Computed values

Compound & Case & Functional & Remark & Core-level Si 2p binding-energy shift (relative to the mean line inside the Si without the defect) [eV] \\
\hline
SiO$_2$ film on the Si(001) substrate in model 3 & Si atom (bonded to 2 O at 1.63 Å, 1 S at 2.12 Å and 1 Si at 2.31 Å; bonded to the added S; 0.1 Å into the Si from the interface) at a regular Si-Si bond with added S (charge 0; 1.5 Å into the Si from the interface) in a stack & HSE06 ΔSCF & atoms' shifts narrowly missed their lab check; one small model of the interface; the frozen core made Si's shifts 12% too large in test molecules & 2.38 \\